DFT results

According to PBEsol, KScHf2O6 (space group Pmm2) has a calculated direct gap E_g,dir of 3.934 eV.